DFT results

La2Mn2O3S2 in I4/mmm, No. 139
functional: rev-vdW-DF2+SOC
remark: not the ground state
average DOS within approximately ±0.2 eV of the Fermi level: 0.319 states/eV per atom
largest local magnetic moment (spin contribution): 4.106 μB
largest single-atom μ_orb (magnitude): 0.004 μB

Pd2Cu3In intermetallic in P-62m, No. 189, on the lattice of Au2Cu3In
functional: AM05
average DOS within approximately ±0.2 eV of the Fermi level: 0.365 states/eV per atom

calcium scandium selenide CaScSe2 in P4/mmm, No. 123
functional: SG4
average DOS within approximately ±0.2 eV of the Fermi level: 0.390 states/eV per atom
mean magnitude of the group velocity on the Fermi surface: 5.929 10⁵ m/s

barium lithium aluminum sulfide BaLi2AlS4 in I222, No. 23
functional: r2SCAN
average DOS within approximately ±0.2 eV of the Fermi level: 1.023 states/eV per atom

MnRuNiAl intermetallic in F-43m, No. 216
functional: r2SCAN+SOC
average DOS within approximately ±0.2 eV of the Fermi level: 0.411 states/eV per atom
largest local magnetic moment (spin contribution): 3.436 μB
largest single-atom μ_orb (magnitude): 0.023 μB

Au2ZnAsS4 in I-42m, No. 121
functional: WC
average DOS within approximately ±0.2 eV of the Fermi level: 0.384 states/eV per atom

Hf2RuZn intermetallic in P4/mmm, No. 123
functional: LDA
average DOS within approximately ±0.2 eV of the Fermi level: 0.390 states/eV per atom
mean magnitude of the group velocity on the Fermi surface: 3.647 10⁵ m/s

HfZr4Cu in P4/mmm
functional: HISS+SOC
average DOS within approximately ±0.2 eV of the Fermi level: 0.806 states/eV per atom

Sc5Au intermetallic in C2/m, No. 12
functional: SOGGA
remark: doubtful: the average over energy may be far from the value at the Fermi level itself, and can even change the other way
average DOS within approximately ±0.2 eV of the Fermi level: 1.360 states/eV per atom

yttrium zirconium nitride YZr2N3 in I4/mmm, No. 139
functional: optB88-vdW
average DOS within approximately ±0.2 eV of the Fermi level: 0.274 states/eV per atom

copper mercury lead sulfide Cu2HgPbS4 in I-42m, No. 121, at 3 GPa
functional: PBEsol
average DOS within approximately ±0.2 eV of the Fermi level: 0.249 states/eV per atom

lead germanide PbGe2 in P-3m1, No. 164, on the lattice of SnGe2
functional: r2SCAN+SOC
average DOS within approximately ±0.2 eV of the Fermi level: 0.101 states/eV per atom